Calculated properties

The Ga_Si defect (5-fold site) in Ir4NbY2Si3 (P-4m2) (1 out of 12) was studied in DFT-HSE06, where its energy of substitution equals 1.06 eV.

The Sb_Si defect in Ga3Sc4Si (Pmm2) (1 out of 4) was studied in DFT-PBEsol, where its energy of substitution equals 0.05 eV.

The Rh_Ti defect in C15 Co2Ti (1 out of 8) was studied in SOGGA, where its energy of substitution equals 0.43 eV.

Within DFT-HSE06, the S_O defect (site 4 of 4) in ZnBa2Si2O7 (C2/c) (1 out of 14) is found to have an energy of substitution of 3.11 eV.

The Hg_Al defect in L21 AlCu2Ti (1 out of 8) was studied in r²SCAN-L (remark: doubtful: it includes the strain energy of another functional's geometry), where its energy of substitution equals 1.30 eV.

Within OFR2, Ta substituting for W in TiW2NbSe8 (P-6m2) (1 in 8) (remark: doubtful: it includes the strain energy of another functional's geometry) is found to have an energy of substitution of -0.82 eV.

Within DFT-PBEsol, O substituting for N (site 2 of 4) in NbW4CN4 (P3m1) (1 in 16) is found to have an energy of substitution of -0.21 eV.

Within N12, the Zn_Cu defect in Al10Cu2Pt3 (I4/mmm) (1 out of 4) is found to have an energy of substitution of 0.54 eV.

Within MS1, Si substituting for C (site 3 of 3) in Ti8C5 (R-3m) (1 in 10) (remark: doubtful: it includes the strain energy of another functional's geometry) is found to have an energy of substitution of 3.90 eV.

Within r²SCAN+SOC, the Au_Ag defect in Cu7Ag (Fmmm) (1 out of 4) (remark: doubtful: it includes the strain energy of another functional's geometry) is found to have an energy of substitution of -0.58 eV.

Pb substituting for Sn in ZnSnPSb (I212121) (1 in 8) was studied in DFT-HSE06 (remark: doubtful: it includes the strain energy of another functional's geometry), where its energy of substitution equals 0.60 eV.

The Mo_Fe defect (next to 7 Fe, 3 Ni and 4 P) in NiFe2P (P1) (1 out of 16) was studied in DFT-PBEsol (remark: doubtful: it relaxed to a cell whose proportions differ from the given one's by over 8%), where its energy of substitution equals 0.71 eV.

The Mg_Al defect in AlLi5S4 (P21/m) (1 out of 4) was studied in DFT-r2SCAN, where its energy of substitution equals 1.86 eV.

Within DFT (LDA), P substituting for Se in SnGeSeTe (Cm) (1 in 9) (remark: doubtful: it includes the strain energy of another functional's geometry) is found to have an energy of substitution of 0.92 eV.

Within DFT-r2SCAN, the Fe_Ni defect in Ni2Pd2GeSi (P4mm) (1 out of 8) is found to have an energy of substitution of 1.33 eV.

Within MACE-MPA-0 (machine-learned potential), the Sb_S defect (3-fold site) in Zn2SrK2S4 (C2/m) (1 out of 24) is found to have an energy of substitution of 2.32 eV.

The Ga_Ti defect in TiSnBa2O6 (Fm-3m) (1 out of 4) was studied in PET-MAD-S 1.6 (machine-learned potential), where its energy of substitution equals 5.98 eV.

The Ru_Os defect in OsPuB4 (Cmmm) (1 out of 4) was studied in DFT-HSE06 (remark: not the ground state; doubtful: it includes the strain energy of another functional's geometry), where its energy of substitution equals -0.42 eV.

Within DFT-r2SCAN, the Al_Hg defect (site 2 of 2) in Hg2Cd4Se5Te (P3m1) (1 out of 6) is found to have an energy of substitution of -1.10 eV.

The Rh_Cu defect in Cu2BaO2 (I41/amd) (1 out of 12) was studied in DFT (LDA) (remark: doubtful: it includes the strain energy of another functional's geometry), where its energy of substitution equals 1.93 eV.

Within WC, Te substituting for P (site 4 of 6) in Ga7P6As (Cm) (1 in 12) (remark: doubtful: it includes the strain energy of another functional's geometry) is found to have an energy of substitution of 1.28 eV.

Within DFT-HSE06, the Zn_Al defect in AlZr3C2 MAX phase (1 out of 6) is found to have an energy of substitution of 0.82 eV.

Within PET-OMat-S (machine-learned potential), Rb substituting for K in KRuO4 (I41/a) (1 in 4) is found to have an energy of substitution of 0.02 eV.

Within DFT-PBEsol, the Au_Cu defect in Cu2SrO3 (Cmmm) (1 out of 12) is found to have an energy of substitution of 1.53 eV.

Within DFT-HSE06, the Ir_Fe defect (3-fold site) in BiSnFe2O6 (R3) (1 out of 8) (remark: not the ground state; doubtful: the cells may be in different spin or electronic states, so their differences needn't come from the stated change) is found to have an energy of substitution of 2.77 eV.

Br substituting for Mg in MgO2 (Pa-3) (1 in 8) was studied in PET-OMat-S (machine-learned potential), where its energy of substitution equals 9.07 eV.

The Mg_Ag defect in AgNaO (Cmme) (1 out of 8) was studied in DFT (LDA) (remark: doubtful: it includes the strain energy of another functional's geometry), where its energy of substitution equals -1.61 eV.

Within DFT (LDA), the Nb_Al defect in AlCo2Ta (Fm-3m) (1 out of 8) (remark: doubtful: it includes the strain energy of another functional's geometry) is found to have an energy of substitution of 2.44 eV.

Within rVV10, the F_O defect in OsOCl2 (Immm) (1 out of 9) (remark: doubtful) is found to have an energy of substitution of 0.13 eV.

Within PET-MAD-S 1.6 (machine-learned potential), the Ta_Nb defect in MoW6Nb (Cmmm) (1 out of 4) is found to have an energy of substitution of -0.15 eV.

The Zn_Cr defect in CrNaRb2Cl6 (Fm-3m) (1 out of 4) was studied in PET-OMat-S+D3(BJ) (machine-learned potential) (remark: doubtful), where its energy of substitution equals 1.28 eV.

The Hg_Na defect in rhombohedral sodium niobate (R3c) (1 out of 8) was studied in SevenNet-0 (machine-learned potential), where its energy of substitution equals 3.52 eV.